First-principles data

hexagonal intermetallic BaAuSn (#187) / HSE06 / computed E_gap: 0.0 eV
monoclinic ordered Y2Se1.5S0.5Te (#5) / LAK / computed E_gap: 2.0 eV
Sr2Zn3As2O2 (I4/mmm), (100) surface, 6.1 Å film / HSE06 / computed E_gap: 1.0 eV
hexagonal intermetallic TiRh3 (#194) / PBEsol / computed E_gap: 0.0 eV; vs expt.: TiRh3 (Pm-3m): band gap 0 eV (a metal, no gap)
rhombohedral Ta2RuNiSi2 (tantalum ruthenium nickel silicide) (#160) / HISS / computed E_gap: 1.4 eV
monoclinic intermetallic MgPdAuZn5 (#12) / HSE06 / computed E_gap: 0.0 eV
monoclinic ordered Cd0.6Hg0.4S0.6Se0.4 (#5) / LDA / computed E_gap: 0.0 eV
intermetallic KTl, film, in (11-20) orientation,, with a thickness of about 11 Å / HISS+SOC (remark: doubtful: the gap is so narrow that the bands may be crossed or inverted) / computed E_gap: 0.1 eV